{"compound": "SnCuU", "space_group": "P6_3/mmc", "system": "+1% biaxial strain in the (0001) plane", "method": "HSE06 hybrid DFT", "calculated band gap [eV]": 0.00, "observed": "unstrained SnCuU (CaIn2 type, P63/mmc): band gap 0 eV (a metal, no gap)"}
{"compound": "VFe2Ni3", "space_group": "P4/mmm", "method": "v2-sregTM", "magnetic moment [μB/atom]": 1.08}
{"compound": "Au3Fe2Ge", "space_group": "P6_3/mmc", "method": "SevenNet-l3i5 (machine-learned potential)", "remark": "doubtful: it relaxed to a cell whose proportions differ from the given one's by over 8%", "formation energy [eV/atom]": 0.34}
{"compound": "Nb4GaC2Sb", "space_group": "P-6m2", "system": "at 3 GPa", "method": "DFT-LDA", "calculated band gap [eV]": 0.00}